DFT results

r2SCAN meta-GGA gives Mg$_{13}$Ga$_3$ (Amm2) a NN Ga–Ga separation of 2.70 angstrom, a Mg–Ga nearest-neighbor distance of 2.86 angstrom and a NN Mg–Mg separation of 2.97 angstrom.
HSE06 hybrid DFT predicts that C$_8$H$_{10}$N$_8$O$_4$Zn$_2$ (C2/c) has a calculated min. direct gap of 5.38 eV and a calculated E$_{gap}$ with SO coupling of 5.38 eV.
r2SCAN meta-GGA predicts that BaPd$_2$In$_5$ (Immm) has a ΔE$_f$ of -0.6 eV atom⁻¹.
r2SCAN meta-GGA gives LiY3GeS7 (P63) a m$_e$* of 0.79 m₀.
r2SCAN meta-GGA predicts that MnAu$_4$Sn (P4/mmm) has an atomic volume of 18 A^3/atom.
r2SCAN meta-GGA gives CdZnO2 (Pc) a valence-band separation E$_{v1}$ − E$_{v2}$ of 0.14 eV.
r2SCAN+rVV10 gives NaInGe$_2$Cl$_6$ (C2/c) a ⟨V$_{Bader}$⟩(Na) of 10.1 Å3, a ⟨V$_{Bader}$⟩(In) of 31.4 Å3, a ⟨V$_{Bader}$⟩(Ge) of 21.0 Å3 and a ⟨V$_{Bader}$⟩(Cl) of 32.3 Å3.
r2SCAN meta-GGA predicts that CuZn$_4$Ga (I4/mcm) has an atomic volume of 15 A^3/atom.
r2SCAN meta-GGA predicts that D019 NbCo$_3$ has a density of 9.28 g cm⁻³.
r2SCAN meta-GGA predicts that Y$_2$Rh$_3$PtGe$_4$ (P$\bar{4}$m2) has a number of electrons in occupied 4s states per Ge atom of 1.3, a germanium 4s band centre (filled states only, Fermi level at zero) of -9.49 eV, a number of electrons in occupied 4p states per Ge atom of 2.8 and a germanium 4p band centre (filled states only, Fermi level at zero) of -3.83 eV.
r2SCAN meta-GGA gives CsReF$_6$ (R$\bar{3}$) an abs(m$_{spin}$) on Re (SOC) of 0.88 μ_B and a net spin magnetic moment including spin–orbit interaction of 1.93 μB per formula unit.
r2SCAN+rVV10 predicts that SmBi (samarium bismuthide) (Fm$\bar{3}$m) has an absorption cross section per unit volume of a small sphere in water from 400 to 700 nm of 12 μm²/μm³ and an absorption cross section per unit volume of a small sphere in water from 700 to 1350 nm of 5.2 μm²/μm³.